Calculated properties

Task: estimate the r2SCAN+rVV10 result for the band of the bend of NH bonded to Hf and N (mixed with the rock of CH3 bonded to N; the higher in wavenumber of 2 such; one mode per cell) at the reacting site after the step O-HfCl3* + Me2NNH2 → O-HfCl2(NHNMe2)* + HCl (earlier: HfCl4 binds at O-H and loses Cl as HCl) on OH-terminated α-cristobalite SiO2(101) with 4.9 single Si-OH groups per nm² (1.6 nm² cell) (remark: the product may have lower forms).
Answer: proportion of the band due to the named motion 61 %